Simulation summary

With ωB97M-V//ωB97X-D3(BJ), we obtain for gaseous BCl2(hmds) (name: (bis(trimethylsilyl)amino)dichloroborane) a N(2p) character of the hole left by vertical ionisation of 53 %, a C(2p) character of the hole left by vertical ionisation of 24 %, a Cl(3p) character of the hole left by vertical ionisation of 12 % and an rms radius of the orbital vacated by ionization without geometry relaxation of 2.2 Å.
With ωB97M-V//ωB97X-D3(BJ), we obtain for gaseous AsH(NEtMe)2 (name: bis(ethylmethylamino)arsine) a N(2p) character of the hole left by vertical ionisation of 78 %, a H(1s) character of the hole left by vertical ionisation of 13 %, a C(2p) character of the hole left by vertical ionisation of 6 % and an rms radius of the orbital vacated by ionization without geometry relaxation of 2.2 Å.